DFT results

crystal  symmetry  case  functional  remark  result  expt.
Al4 Li9  P-1, triclinic  silicon incorporated on the aluminum sublattice (Si_Al) (site 2 of 2), sublattice concentration 1/8  GGA-PBE  -  lattice constant a 4.412 Å; lattice constant b 5.329 Å; lattice constant c 9.546 Å; mean distance from the doped site to its 14 nearest neighbours 2.903 Å; change in volume per atom -2.204 %  -
Al4 As1 O16 P3  I-4, tetragonal  -  GGA-PBEsol  -  volume 15.9 Å³ per atom  -
ordered Sn0.25Si0.25Ge0.5  R3m, rhombohedral  antimony incorporated on the tin sublattice (Sb_Sn), sublattice concentration 1/7  AM05  -  substitution energy 0.53 eV  -
CuFeOSe  P3m1  -  r²SCAN  not the ground state  net moment 1.11 μB per atom  -
SiC2  P-3m1  (10-11) surface, 11.9 Å film  PET-OMat-S (machine-learned potential)  -  surface energy 2.16 J/m²  -
Co1 Cu2  -  (0001)-cut slab, film thickness ~13 Å, {111}-oriented with respect to the parent cubic axes, Au in place of the outermost Cu  GGA-PBE  -  net moment 0.57 μB per atom  -
Ta4Nb4SiCN4  C222  -  MACE-MPA-0 (machine-learned potential)  -  volume 13.0 Å³ per atom  -
tetragonal silicon(IV) sulfide(110)  I-42d, tetragonal  13.4 Å thick film  TPSS  -  electron affinity 4.23 eV  -
Co1 Fe4(110)  I4/m, tetragonal  9.0 Å thick film  BLYP  -  net moment 2.51 μB per atom  -
NaCl-type lithium iodide(110)  -  10.5 Å thick film  HSE06@PBE  -  computed band gap 4.46 eV  bulk LiI (rock salt, Fm-3m): band gap 6.1 eV (mostly low-temperature values)
S1 Te8(100)  C2, monoclinic  7.4 Å thick film  HSE06@PBE  -  computed smallest direct gap 1.299 eV  -
AlN  F-43m  (110) surface, 9.3 Å film  HSE06@PBE  -  ionization potential 6.58 eV  AlN (P63mc): ionisation energy 9.5 eV (air-exposed epitaxial film, unchanged after sputter and anneal, synchrotron ARUPS)
α-trigermanium tetranitride  -  indium incorporated on the germanium sublattice (In_Ge) (site 2 of 2), sublattice concentration 1/12  LDA  doubtful: the moment doesn't fit the electron count, so bands are partly filled on this k-mesh  computed widest gap near the Fermi level 2.138 eV; computed gap between filled and empty levels 0.000 eV  -
Ge1 N4 Si2  P2_1/m, monoclinic  boron incorporated on the silicon sublattice (B_Si) (site 1 of 2), sublattice concentration 1/8  GGA-PBE  doubtful: the moment doesn't fit the electron count, so bands are partly filled on this k-mesh  net spin moment of the cell 0.729 μB; largest spin moment on one atom 0.243 μB  -
Ga1 O3 Sc1  R-3, rhombohedral  -  GGA-PBE  -  computed band gap 4.21 eV  -
ZrTiSeTe3  Pm  Sb substituting for Te (site 3 of 6), 8.33% Sb  LDA  -  density of states within about 0.4 eV of the Fermi level 0.430 states/eV per atom  -
ordered Hf0.5Zr0.5Te0.75S0.5Se0.75  -  2D slab  GGA-PBE  -  electron affinity 5.02 eV  -
H4 Li4 Rh1  I4/m, tetragonal  oxygen incorporated on the hydrogen sublattice (O_H), sublattice concentration 1/16  GGA-PBEsol  -  substitution energy -3.54 eV  -
Co1 Fe2(010)  Fmmm, orthorhombic  4.0 Å thick film  AM05  -  net moment 2.37 μB per atom  -
Ge1 Ni1 Pt1 Si1(010)  P2_1/m, monoclinic  3.6 Å thick film  GGA-PBE  -  work function 4.51 eV  -
delafossite LaCuO2  R-3m  (11-20) surface, 3.8 Å film  GGA-PBEsol  -  ionization potential 4.12 eV  -
Ag3 Zn7  P3m1, trigonal  -  PET-MAD-S 1.6 (machine-learned potential)  -  elastic constant C44 43.40 GPa  -
AgCuAl3  P3m1  -  PET-MAD-S 1.6 (machine-learned potential)  -  bulk modulus 98 GPa  -
ZrTi3O8  C222  As substituting for O (site 2 of 3), 1 in 24  GGA-PBE  -  largest spin moment on one atom 0.327 μB  -
In1 Sc2  -  (10-10)-cut slab, thickness ≈ 9 Å, Hf substituted for the outermost Sc  revPBE  -  work function 3.83 eV  -
Ge2 N4 Si1(010)  P2_1/m, monoclinic  7.6 Å thick film  r²SCAN  -  electron affinity 4.77 eV  -
calcium nitride chloride  P-3m1, trigonal  carbon incorporated on the nitrogen sublattice (C_N), sublattice concentration 1/9  LDA  -  net spin moment of the cell 1 μB; largest spin moment on one atom 0.578 μB  -
Cs3RbBr2I2  R-3m  neutral I vacancy, 32-atom cell, from the pure elements  LDA  -  defect formation energy 4.86 eV  -
N2 Ta1 W1  P-6m2, hexagonal  carbon incorporated on the nitrogen sublattice (C_N), sublattice concentration 1/18  r²SCAN  -  lattice constant a 2.907 Å; lattice constant c 5.761 Å; mean distance from the doped site to its 6 nearest neighbours 2.205 Å; change in volume per atom 0.162 %  -
palladium(110)  -  9.6 Å thick film  GGA-PBE  -  computed band gap 0.00 eV  bulk Pd (Fm-3m): band gap 0 eV (a metal, no gap)
Al1 B1 P2  Cm, monoclinic  -  GGA-PBE  -  density of states at the Fermi level 0.166 states/eV per atom  -
Cd2 P1 S6 Sb1  Cm, monoclinic  2D slab, 2-layer  HSEsol  -  computed band gap 2.24 eV  -